Calculated properties

We ran r²SCAN+rVV10 on the etch step (*Si)2SiCl2 + F2(g) → (*Si)SiCl2F + *SiF (F2 breaking the Si-Si back bond; once the site has reacted with 1 Cl2) on Si(111) with one Cl on each top Si atom (A = 1.15 nm² per surface cell) (remark: this method missed its lab check on barriers; a lower path may exist; a structure isn't fully relaxed; an adsorbed atom starts beneath the surface; includes the strain of a crowded layer) and found that its E(TS) − E(adsorbed state) is 0.48 eV, its transition-state energy relative to the separated reactants is 0.36 eV and its E_a,overall (largest rise from any state to a later one) is 0.48 eV. When ZrCl₄ on unpassivated amorphous InGaZnO₄ (not dissociated, surface concentration 0.86E14 cm-2) is calculated with r²SCAN+rVV10 (remark: one small patch, and a learned potential made the glass), the shortest bond length between an Cl atom of the adsorbate and an Ga atom of the surface is 2.59 Å, the shortest bond length between an Cl atom of the adsorbate and an In atom of the surface is 2.57 Å, the shortest bond length between an Cl atom of the adsorbate and an Zn atom of the surface is 2.30 Å, the shortest bond length between an Zr atom of the adsorbate and an O atom of the surface is 2.01 Å and the largest change in Zr-Cl bond length on adsorption is 0.299 Å. When the initial uptake of MoCl5 after the inhibitor butylphosphonic acid (100 Pa; a layer with a one-molecule gap in each cell wherever it stays, which leaves SiOCH with none) on bare Mo(110) versus methylated amorphous SiO2 (a model of SiOCH), with 2.8 Si-CH3 and 1.4 OH per nm² (precursor at 10 Pa) is calculated with transition-state theory on rev-vdW-DF2//r²SCAN+rVV10 (no better than guessing on published processes) (remark: this method missed its lab check on sticking probabilities; first steps on ideal surfaces, not a film's selectivity; one patch of a glass that a learned potential made; the limits are for a further step that takes 1 s or no time; the slab may have a lower form; this approach missed its lab check on selectivity), the lower estimate of log10 of the relative uptake rate, Mo(110) vs. SiOCH, at T = 250 °C is -1.0 and the upper limit of the common logarithm of the uptake rate on Mo(110) divided by that on SiOCH, 250 °C is 4.2. When hydrolysis of the Y–O bond in the Y₂O₃ cluster model YCl₂(H₂O)-OY(OH)₂(H₂O) by H2O in aqueous solution (+3 explicit H2O, pure H2O, hydrolysis) is calculated with LC-ωPBE-D3(BJ)/SMD//B3LYP-D4 (remark: this method missed its lab check; the change with temperature is unreliable; the metal has fewer neighbors than in many solids, so may react far more easily than its film; the metal may hold too few waters; ωB97M-V's barriers on metals are below measured ones; forms with a further bridge, which can be much lower, were left out), the log10 of the per-bond transition state theory rate in s⁻¹ at 80 °C in pure H2O is 7.7 and the log10 of the per-bond transition state theory rate in s⁻¹ at 160 °C in pure H2O is 8.9. When tetrakis(dimethylamido)hafnium adsorbed on a full inhibitor layer of trimethoxy(propyl)silane (bound by Si(nPr)(OMe)3 → SiC5H13O2* + CH2O* + ½ H2; 2.0 per nm²) on clean Mo(110) (1.54 nm² supercell, gas pressure 10 Pa) is calculated with transition-state theory on optB88-vdW//r²SCAN+rVV10 (remark: not checked against measurements; with estimated vibrations), the log10 of the equilibrium fractional coverage of the molecular (non-dissociated) precursor state at 250 °C, ignoring its reactions is -6.7. We ran PBEsol on rescaled r²SCAN geometries on fluorine trapped by the zirconium vacancy in ZrN (zirconium(III) nitride) (Fm3̄m, #225) (remark: not checked against measurements) and found that its log10 of the vacancy-to-host-atom ratio at which half of the fluorine is trapped at 100 °C is -21.7, its log10 of the vacancy-to-host-atom ratio at which half of the fluorine is trapped at 400 °C is -12.5 and its log10 of the vacancy-to-host-atom ratio at which half of the fluorine is trapped at 800 °C is -8.3. We ran transition-state theory on ωB97M-V//r²SCAN+rVV10 on the reaction SnCl4 → SnCl3* + Cl* (opening one of the surface's Si-O bonds) on SiO₂ (amorphous, dried, strained exposed Si, 1.4 free OH/nm²) (1.45 nm² supercell, gas pressure 10 Pa) (remark: r2SCAN+rVV10 missed its lab check on sticking probabilities; an unconfirmed saddle; one patch of a glass that a learned potential made; the slab has a lower form; with estimated vibrations) and found that its log10 of the net rate per site in s⁻¹ at 150 °C, ignoring competing reactions is 2.2, its log10 of the net rate per site in s⁻¹ at 250 °C, ignoring competing reactions is 1.8, its log10 of the net rate per site in s⁻¹ at 350 °C, ignoring competing reactions is 1.5 and its log10 of the net rate per site in s⁻¹ at 450 °C, ignoring competing reactions is 1.4. We ran r²SCAN+rVV10//rev-vdW-DF2 on the reaction CH3C(CH2)CH2* → CH3C(CH)CH2* + H* on Al/Rh-terminated RhAl(110) (remark: the same calculation in rev-vdW-DF2 missed its lab check) and found that its transition-state energy relative to the adsorbed reactant is 0.78 eV.